reaction Hf(NH2)Cp2Cl2* → Hf(NH2)Cp2Cl* + Cl* on Hf/N-terminated HfN(100); harmonic transition-state theory on r2SCAN+rVV10//rev-vdW-DF2 (remark: the same calculation in rev-vdW-DF2 missed its lab check on barriers; an adsorbate's ring lies on the surface, and has nearly left its metal); log10 of the forward rate constant in s⁻¹ at 200 °C: 7.0; log10 of the forward rate constant in s⁻¹ at 300 °C: 8.0; log10 of the forward rate constant in s⁻¹ at 400 °C: 8.7
N-precovered Ir(111) (3.9 N per nm²) with adsorbed HCN, surface cell area 1.03 nm²; rev-vdW-DF2; shortest N–Ir bond length between adsorbate and surface: 1.95 angstrom; C-H bond length of the adsorbed species: 1.07 angstrom; C-N bond length of the adsorbed species: 1.16 angstrom
amorphous oxide with a metal composition of In:Ga:Zn = 2:1:1, O atom (neighbours Ga at 1.82 Å (which has 4 O), Zn at 1.99 Å (4 O), In at 2.09 Å (5 O); 2.85 Å from the defect) at an O vacancy (charge +2; the missing O was bonded to 2 In and 1 Ga; nearest metals In at 2.2 Å, Ga at 2.9 Å, Zn at 3.2 Å, In at 3.4 Å and Ga at 3.8 Å), smeared by 1 eV, energy axis anchored to the peak position measured for ZnO; r2SCAN with half a core hole (remark: such values missed their lab check; a learned potential made the glass); O K-edge absorption onset at a cross section of 0.25 Mb: 531.13 eV; O K-edge absorption centroid position in the 528–548 eV window: 538.73 eV; E_peak (O K-edge XAS, peak 1 of 3): 535.8 eV; O K-edge photoabsorption peak location (no. 2 of 3): 538.2 eV; energy position of peak 3 of 3 in the O K-edge absorption spectrum: 541.6 eV
amorphous gallium-zinc oxide (1:2 Ga:Zn), Zn atom (bonded to 5 O; 2.62 Å from the defect) at an O vacancy (charge +2; the missing O was bonded to 4 Zn; nearest metals Zn at 2.2 Å, Zn at 2.6 Å, Zn at 2.8 Å, Ga at 3.1 Å and Zn at 3.3 Å); HSE06 on r2SCAN geometries (remark: such values missed their lab check; a learned potential made the glass; includes a lasting rearrangement of the glass); ⁶⁷Zn NMR quadrupolar coupling parameter C_Q: 22.0 MHz
clean Ge(001)-(2×1), reaction In(CH3)3(g) → In(CH3)2* + CH3* (dissociative adsorption; the two halves go to the two atoms of one dimer) at whichever two nearby dimer atoms give the lowest path (bare Ge and bare Ge), 2.56 nm² surface cell; HSE06-D3(BJ)//r2SCAN+rVV10 (remark: not checked against measurements); overall reaction energy, from the separated reactants to the product: -2.57 eV; ΔE_rxn from the separated reactants to the product, at the most favourable site found: -2.52 eV
IrAl [Pm-3m], Os migration by the vacancy mechanism, starting from Os on Al's site and a vacancy of Al, whose lowest pair has Os moved to Ir's site; PBEsol on r2SCAN geometries (remark: the same calculation in r2SCAN missed its lab check; an upper bound); activation energy for diffusion with a frozen-in vacancy concentration: 1.73 eV
amorphous SiO₂ surface carrying 4.1 × 10¹⁴ OH/cm², those unreacted O-H bonds that were held in place (2 per cell) around the step O-H* + (O)2HfCl2* → (O)3HfCl* + HCl (earlier: HfCl4 binds at O-H and loses Cl as HCl, then the grafted group loses Cl as HCl to another O-H), cell area 1.5 nm²; finite-field PBEsol (remark: not checked against measurements; one small patch, and a learned potential made the glass; each bond is taken as a local mode); total infrared stretching intensity before the reaction step, polarised perpendicular to the surface: 13 km/mol
bond cleavage in ScI₃* yielding ScI₂* and I* on the Al/Sc-terminated (111) facet of Al₃Sc decorated with Sc adatoms at 10.3 nm⁻², surface cell area 1.16 nm²; RPBE//rev-vdW-DF2 (remark: the saddle has no imaginary mode on a rigid slab; may include the slab's own magnetism); transition-state energy relative to the gas-phase reactant: -2.92 eV; ΔΔE_TS (covered − clean, each vs. gas phase): -1.37 eV
initially bare β-Si3N4(10-10), then modified (added HF: 0.8 per nm²), recoil ejection of H from the surface, kick along the outward normal to the H atom, which has 1 H-N bond to the surface and lies 1.33 Å below the highest atom, 1.32 nm² cell at 0 K; HSE06 on r2SCAN geometries (remark: not checked against measurements); neutral H removal energy at frozen geometry: 4.46 eV
[NiI₂(H₂O)₄](aq), spin-1 octahedral complex; ωB97M-V/SMD//B3LYP-D4 with no outer waters; Ni IAO atomic charge: 1.26 e; average IAO charge per I ligand: -0.79 e; mean net charge per inner-sphere water molecule in the intrinsic atomic orbital basis: 0.08 e; most positive IAO partial charge among the hydrogen atoms: 0.427 e; spin population at the Ni center: 1.72
an N vacancy with added 2 H near the interface of Si3N4 on Si(001), 2.1 Å into the amorphous Si3N4 from interface 1; HSE06 hybrid DFT (remark: one site in one model; includes a wider rearrangement of the stack; the defect moves or rebonds away from this site; not checked against measurements); total detachment energy of 2 H to free atoms at unchanged charge state -1: 7.50 eV
perovskite BaTiO3 with 1 Y for Ti and 1 interstitial H in 8 formula units, lowest arrangement found, stress-free, space group P1, pseudocubic axes a ≤ b ≤ c; PBEsol on r2SCAN+rVV10 geometries (remark: not checked against measurements); mean Y Born charge Z* parallel to a: 4.80 e; mean Y BEC along b: 4.99 e; average Born effective charge of Y along the c axis: 4.93 e; mean O Born charge Z* parallel to a: -2.85 e; mean O BEC along b: -2.80 e; average Born effective charge of O along the c axis: -2.67 e
polar Pca2₁ HfO₂ with cation-site fractions of 3.12% Sr and 6.25% Ta, stress-free, single Hf₂₉Ta₂SrO₆₄ special quasirandom structure, lowest-barrier path found without constraints for polarization reversal in 32 formula units; r2SCAN+rVV10; saddle-point volume per cation site: 33.05 Å³; theoretical band gap Eg (at the transition state): 4.2 eV
a single Ge adatom on monolayer 1T-PtSe2; rev-vdW-DF2 (remark: not checked against measurements); atomic adsorption energy with respect to the isolated atom (negative means binding): -2.417 eV
Pbcn-phase Hf₀.₇₅Zr₀.₂₅O₂ with Ca substituting 3.12% of the cations, compensated by O vacancies at 1.56% of O sites, zero stress, one Hf₂₃Zr₈CaO₆₃ special quasirandom structure (SQS); r2SCAN meta-GGA (remark: not checked against measurements); min(apc, bpc, cpc): 4.944 angstrom; second-longest pseudocubic lattice parameter: 5.231 angstrom; long-axis lattice parameter of the pseudocubic cell: 5.716 angstrom
Ru in place of Si at the (131) twin boundary in C54-phase TiSi₂, areal solute density 1.37 atoms/nm², lattice parameters ordered a < b < c; r2SCAN + Landauer transport (remark: this method missed its lab check on pure metals' clean boundaries; may not be converged); solute-induced increase in specific grain boundary resistance: 0.1 fΩ m²; areal resistance: 2.04 fΩ m²; mean electron reflection probability: 56.0 %; Landauer–Büttiker conductance per unit area: 0.2745 ×10¹⁵ S/m²
indium phosphide [F4̄3m], ordered alloy with tin at a site fraction x = 1/8 on the indium sublattice, charge-neutral In₇SnP₈ cell with F4̄3m symmetry, under [111] uniaxial tensile stress, remaining stresses zero; r2SCAN meta-GGA; transverse strain ε⊥ orthogonal to [11̄0] and the load under an applied tensile strain of 1%: -0.3 %; transverse strain ε⊥ orthogonal to [11̄0] and the load under an applied tensile strain of 2.5%: -0.8 %; transverse strain ε⊥ orthogonal to [11̄0] and the load under an applied tensile strain of 5%: -1.4 %; transverse strain ε⊥ orthogonal to [11̄0] and the load under an applied tensile strain of 7.5%: -1.9 %; transverse strain ε⊥ orthogonal to [11̄0] and the load under an applied tensile strain of 10%: -2.3 %; transverse strain ε⊥ orthogonal to [11̄0] and the load under an applied tensile strain of 12.5%: -2.6 %
wz-Zn₀.₆₇Mg₀.₃₃O with Si and compensating vacancies on 4.17% and 4.17% of the cation lattice sites, respectively, stress-free, one Zn₂₈Mg₁₆Si₂O₄₈ SQS, homogeneous ferroelectric reversal along the path through the layered-hexagonal nonpolar reference; GGA-PBEsol (remark: not checked against measurements); polarisation switching barrier: 43.2 meV per formula unit; energy offset of the reversed-polarization state from the starting state, without dopant migration: -4.5 meV per formula unit; Psp (half the switching charge along c): 80.5 μC cm⁻²
neutral Si–O bond hydrolysis in Si(OH)₃–OSi(OSiH₃)₃ (SiO₂ cluster model) in water, associative route in pure H₂O, 3 explicit waters in addition to the reactants; ωB97M-V/C-PCM//B3LYP-D4 (remark: this method missed its lab check; in ωB97M-V/SMD it lies below a neighboring minimum, so is no barrier from that side); Gibbs free energy change at 25 °C from the separated reactants to transition state 1 (Si-O bond-forming step): 47.5 kJ mol⁻¹; Gibbs free energy change from the isolated reactants to the second transition state (hydrogen transfer) at 25 °C: 79.1 kJ mol⁻¹; relative Gibbs energy of TS4 (Si-O bond breaking, 25 °C, separated reactants set to zero): 72.1 kJ mol⁻¹
the reaction Al(CH3)F* → AlF* + CH3* on Al-terminated Ni2Al3(10-11); rev-vdW-DF2 (remark: this method missed its lab check; the barrier may be too low, as DFT didn't follow the whole path); forward barrier Ea,fwd, referenced to the adsorbed reactant: 0.46 eV
polar orthorhombic (Pca21) Hf0.5Zr0.5O2 with Sr on 3.12% of the cation sites, compensating vacancies on 1.56% of the O sites and uncompensated vacancies on 3.12% of the O sites, stress-free, one quasi-random Zr16Hf15SrO61 cell; r2SCAN+rVV10 (remark: not checked against measurements); average low-frequency dielectric constant at constant strain: 24.1; mean optical dielectric constant: 5.25; ε11^S (static, a = long axis): 21.6; static dielectric tensor component ε22 at constant strain: 25.3; ε33^S (static, polar axis c): 25.4
Hf₀.₅Zr₀.₅O₂ in the polar orthorhombic Pca2_1 phase, in-plane cell vectors of the polar phase's (101) plane scaled by +3% biaxial strain, own orientation of lowest energy, one special quasi-random Hf₁₆Zr₁₆O₆₄ cell; GGA-PBEsol (remark: not checked against measurements); min(apc, bpc, cpc): 5.066 angstrom; second-longest pseudocubic lattice parameter: 5.185 angstrom; long-axis lattice parameter of the pseudocubic cell: 5.261 angstrom
diamond cubic Si [Fd-3m], Au on Si's site next to N on Si's site, net spin 1 μB at charge +1 and 2 μB at charge 0; HISS + one-dimensional multiphonon theory with HSE06 coupling (remark: the spin is unsure; from an extrapolated curve; such values missed their lab check badly, and real capture can be far faster); σp (direct multiphonon, 300 K, q = 0): 8.5e-15 cm²
amorphous indium-zinc oxide (5:1 In:Zn), O atom (neighbours Zn at 1.92 Å (which has 4 O), In at 2.05 Å (5 O), In at 2.12 Å (5 O); 2.47 Å from the defect) at an O vacancy (charge +2; the missing O was bonded to 3 In; nearest metals In at 2.2 Å, In at 2.4 Å, In at 2.7 Å, Zn at 2.9 Å and In at 3.4 Å), smeared by 1 eV, energy axis anchored to the peak position measured for ZnO; r2SCAN with half a core hole (remark: not checked against measurements; a learned potential made the glass); O K-edge XAS peak cross-section (1st of 3 peaks): 0.98 Mb; absolute height of the 2nd of 3 peaks in the oxygen K-edge absorption spectrum: 0.60 Mb; maximum cross-section of the 3rd of 3 peaks in the O K-edge absorption spectrum: 0.61 Mb
hydroxylated m-HfO₂(1̄11) (terminal OH: 2.3 per nm², bridging OH: 2.3 per nm²), ordered monolayer of the aminosilane C12H29NSi (O-H* + R-SiMe2(NMe2) → O-SiMe2R* + HNMe2, R = octyl), 2.29 molecules/nm², 1 per cell; BEEF-vdW on rev-vdW-DF2 geometries (remark: not checked against measurements); SAM formation energy per molecule vs the unfunctionalized surface and gas-phase precursor (negative if exothermic): -1.40 eV
2H-molybdenum disulfide [P6₃/mmc], C atom occupying a S lattice site paired with a Cl atom occupying a S lattice site (CS–ClS), 2H polytype, at the measured lattice, charge +1, C3v symmetry, local vibrational mode: the highest of 2; r2SCAN meta-GGA; mode frequency (harmonic): 639 cm^-1; ω_harm (¹²C → ¹³C at the defect's C): 617 cm^-1
In vacancy near the In-terminated InP(001)/Al₂O₃ interface, 6.5 Å into the InP from interface 1, the upper cation-terminated (001) face of InP against Al2O3, at a site bonded to 4 P, Fermi level at the VBM of InP, against tetragonal In; HSE06 hybrid DFT (remark: one site in one model; the defect moves or rebonds away from this site; not converged with the cell's size; a hybrid's energy for a metal is a doubtful reference; not checked against measurements); formation energy, charge state +1: 2.33 eV
amorphous indium-zinc oxide (1:2 In:Zn), O atom (bonded to 1 In and 3 Zn; 3.54 Å from the defect) at an O vacancy (charge +2; the missing O was bonded to 4 Zn; nearest metals Zn at 2.0 Å, Zn at 2.1 Å, Zn at 2.3 Å, Zn at 2.5 Å and Zn at 3.5 Å); HSE06 on r2SCAN geometries (remark: such values missed their lab check; a learned potential made the glass; includes a lasting rearrangement of the glass); C_Q (e²qQ/h) of ¹⁷O: -1.68 MHz
hexagonal lanthanum oxide, Al atom occupying a La lattice site paired with an O vacancy (AlLa–VO), charge +1, spin 1/2, on the O site with 6 La at a mean 2.73 Å, about Cs symmetry, nucleus: La with 6 O at 2.32 to 2.70 Å, 4.15 Å from the atom with the most spin, mean of 2 alike; HSE06 hybrid DFT; Voronoi atomic spin population ρ: 0.103 electrons; s-orbital spin population in the atom's PAW sphere: 0.002 electrons; l = 1 component of the spin population in the atom's PAW sphere: 0.007 electrons; d contribution to the site's PAW-sphere spin magnetisation: 0.013 electrons; Nf↑ − Nf↓ in the atom's PAW sphere: 0.005 electrons
hexagonal gallium nitride, Al atom occupying a Ga lattice site paired with a Be atom occupying a Ga lattice site (AlGa–BeGa), overall spin moment 1 μB when the defect charge is 0, 0 μB when it is -1; DD-r2SCAN (remark: from an extrapolated curve; such barriers missed their lab check, and real ones can be far lower); Marcus-theory energy barrier to electron capture, initial charge 0: 0.69 eV; hole capture barrier Eb (classical, CCD, initial charge state q = -1): 0.04 eV; Marcus-theory energy barrier to hole capture, initial charge -1: 0.04 eV
4H-silicon carbide, Au atom occupying a Si lattice site (AuSi), 4H polytype, charge 0, spin 3/2, on the hexagonal site of Si, about C3v symmetry, nucleus: C with 4 Si at 1.87 to 1.89 Å, 4.77 Å from the atom with the most spin, mean of 6 alike; HSE06 hybrid DFT; isotropic ¹³C hyperfine coupling constant: 4.70 MHz; axial component b of the carbon-13 hyperfine tensor (A∥ = a + 2b): 1.54 MHz; Voronoi atomic spin population ρ: 0.039 electrons; s-orbital spin population in the atom's PAW sphere: 0.003 electrons; l = 1 component of the spin population in the atom's PAW sphere: 0.024 electrons
reaction ZrBr₄(g) + 4/3 Si₃H₈(g) → ZrSi₂(s) + 2 SiBr₂(g) + 16/3 H₂(g); rev-vdW-DF2 (remark: this method missed its lab check, putting depositions too far uphill); electronic energy of reaction: 2.45 eV; Gibbs free energy of reaction at 200 °C and 1 bar partial pressure of each gas: -0.45 eV; Gibbs free energy of reaction at 300 °C and 1 bar partial pressure of each gas: -0.99 eV; Gibbs free energy of reaction at 400 °C and 1 bar partial pressure of each gas: -1.53 eV